{"formula": "Hf2Mn4InGa2C3", "sg": "Cmcm", "xc": "DFT-r2SCAN", "ρ [g cm⁻³]": 8.99, "formation energy ΔEcp relative to the most competing phases [meV atom⁻¹]": 136, "atomisation energy per atom [eV/atom]": 5.05, "total DOS at the Fermi energy [per eV per atom]": 0.34}
{"formula": "Nb2Mn3Al", "sg": "P63/mmc", "case": "(11-20) surface", "xc": "DFT-r2SCAN", "WF [eV]": 3.94}
{"formula": "LiSi2N3", "sg": "P6_1", "xc": "DFT-HSE06", "theoretical smallest direct band-gap energy Eg,dir [eV]": 5.67, "ρ [g cm⁻³]": 3.07, "formation energy ΔEcp relative to the most competing phases [meV atom⁻¹]": 56}
{"formula": "Gd2CrNiSi4 (013) surface", "sg": "Pmmn", "xc": "DFT-r2SCAN", "γ_surf [J/m2]": 1.66}